DFT results

Na$_2$LiWO$_3$F$_3$ [R3, No. 146] by PET-OMAD-S (machine-learned potential) => C44 23.57 GPa, maximum zone-centre vibrational frequency of the computational cell 915.1 cm-1, Poisson's ratio (Voigt–Reuss–Hill average) 0.288, polycrystalline longitudinal sound velocity 4.219 km s⁻¹, speed of sound (shear waves, polycrystal) 2.301 km s⁻¹, θ$_D$^el 328.7 K
Rb$_2$MnCl$_5$Br [I4mm, No. 107] by DFT (PBEsol) => C44 9.10 GPa, largest atomic spin magnetic moment 2.809 μB, Poisson's ratio (Voigt–Reuss–Hill average) 0.266, polycrystalline longitudinal sound velocity 2.659 km s⁻¹, speed of sound (shear waves, polycrystal) 1.502 km s⁻¹, θ$_D$^el 166.0 K
ZnYScAl [F$\bar{4}$3m, No. 216] by HSE06 hybrid DFT => C44 76.40 GPa, Poisson's ratio (Voigt–Reuss–Hill average) 0.224, polycrystalline longitudinal sound velocity 5.529 km s⁻¹, speed of sound (shear waves, polycrystal) 3.297 km s⁻¹, θ$_D$^el 392.9 K
HfGeN2O [I4mm] by SevenNet-0 (machine-learned potential) => C44 20.54 GPa, Poisson's ratio (Voigt–Reuss–Hill average) 0.372
Li$_4$HgN$_2$ [R$\bar{3}$m, No. 166] by SevenNet-0 (machine-learned potential) => C44 36.39 GPa, Poisson's ratio (Voigt–Reuss–Hill average) 0.270, polycrystalline longitudinal sound velocity 4.707 km s⁻¹, speed of sound (shear waves, polycrystal) 2.644 km s⁻¹, θ$_D$^el 385.2 K
Zr$_4$NiCu$_3$ [P4/mmm, No. 123] by PET-OMat-S (machine-learned potential) => C44 32.69 GPa, Poisson's ratio (Voigt–Reuss–Hill average) 0.411, polycrystalline longitudinal sound velocity 4.475 km s⁻¹, speed of sound (shear waves, polycrystal) 1.743 km s⁻¹, θ$_D$^el 228.1 K
LiAl$_2$NbO$_6$ [R3, No. 146] by MACE-MPA-0 (machine-learned potential) => C44 61.22 GPa, Poisson's ratio (Voigt–Reuss–Hill average) 0.279, polycrystalline longitudinal sound velocity 7.465 km s⁻¹, speed of sound (shear waves, polycrystal) 4.130 km s⁻¹, θ$_D$^el 638.9 K
FeCd$_3$Se$_4$ [P$\bar{4}$2m, No. 111] by r2SCAN meta-GGA => C44 23.84 GPa, largest atomic spin magnetic moment 3.462 μB, Poisson's ratio (Voigt–Reuss–Hill average) 0.365, polycrystalline longitudinal sound velocity 3.733 km s⁻¹, speed of sound (shear waves, polycrystal) 1.720 km s⁻¹, θ$_D$^el 191.7 K
Na$_2$CdSnTe$_4$ [I$\bar{4}$, No. 82] by MACE-MPA-0 (machine-learned potential) => C44 7.98 GPa, Poisson's ratio (Voigt–Reuss–Hill average) 0.363, polycrystalline longitudinal sound velocity 2.398 km s⁻¹, speed of sound (shear waves, polycrystal) 1.112 km s⁻¹, θ$_D$^el 109.6 K
Hf$_3$TiBi$_2$P$_2$ [P3m1, No. 156] by SevenNet-l3i5 (machine-learned potential) => C44 66.38 GPa, Poisson's ratio (Voigt–Reuss–Hill average) 0.310, polycrystalline longitudinal sound velocity 3.921 km s⁻¹, speed of sound (shear waves, polycrystal) 2.058 km s⁻¹, θ$_D$^el 247.9 K
BeCd$_2$Se$_3$ [P3m1, No. 156] by PET-OMat-S (machine-learned potential) => C44 17.51 GPa, Poisson's ratio (Voigt–Reuss–Hill average) 0.342, polycrystalline longitudinal sound velocity 3.805 km s⁻¹, speed of sound (shear waves, polycrystal) 1.867 km s⁻¹, θ$_D$^el 212.0 K
Ti$_5$Pt$_3$ [P$\bar{4}$m2, No. 115] by PET-MAD-S 1.6 (machine-learned potential) => C44 62.06 GPa, Poisson's ratio (Voigt–Reuss–Hill average) 0.310, polycrystalline longitudinal sound velocity 4.927 km s⁻¹, speed of sound (shear waves, polycrystal) 2.586 km s⁻¹, θ$_D$^el 344.8 K
IrNiIn4 [P4/mmm] by PET-OMat-S (machine-learned potential) => C44 24.29 GPa, Poisson's ratio (Voigt–Reuss–Hill average) 0.363, polycrystalline longitudinal sound velocity 3.626 km s⁻¹, speed of sound (shear waves, polycrystal) 1.681 km s⁻¹, θ$_D$^el 203.5 K
Au2InSn3 [P-4m2] by MACE-MPA-0 (machine-learned potential) => C44 12.18 GPa, Poisson's ratio (Voigt–Reuss–Hill average) 0.389, polycrystalline longitudinal sound velocity 3.044 km s⁻¹, speed of sound (shear waves, polycrystal) 1.296 km s⁻¹, θ$_D$^el 147.5 K
SrCa2O3 [P-3m1] by PET-OMat-S (machine-learned potential) => C44 66.81 GPa, Poisson's ratio (Voigt–Reuss–Hill average) 0.222, polycrystalline longitudinal sound velocity 6.838 km s⁻¹, speed of sound (shear waves, polycrystal) 4.085 km s⁻¹, θ$_D$^el 542.4 K
MgBiO$_3$ [R$\bar{3}$, No. 148] by MACE-MPA-0 (machine-learned potential) => C44 57.52 GPa, Poisson's ratio (Voigt–Reuss–Hill average) 0.293, polycrystalline longitudinal sound velocity 5.563 km s⁻¹, speed of sound (shear waves, polycrystal) 3.012 km s⁻¹, θ$_D$^el 415.9 K